With optB88-vdW, we obtain for Hf2TiVN4 [P4mm] (-3.6% uniaxial strain along [100]) a mean density of states in a window of roughly ±0.2 eV centred on EF of 0.507 states/eV per atom.

Calculations on YAlN₂ [R-3m] with WC yield a ΔHf of -1.39 eV per atom.